| compound | symmetry | case | experiment | functional | theoretical VBM–CBM gap [eV] |
|---|---|---|---|---|---|
| Sc5Si2Te2 | Cmce | (100) surface, 14.2 Å film | - | DFT-PBEsol | 0.0 |
| BaPd2SnSb (100) | P4/nmm, no. 129 | t_film = 7.0 Å | - | HISS | 0.0 |
| zinc-blende MgSe | F-43m | - | band gap 4.05 eV (zinc blende, 300 K) | DFT-HSE06 | 3.6 |
| TeSe5 | C2, no. 5 | - | - | HSE06@PBE | 0.7 |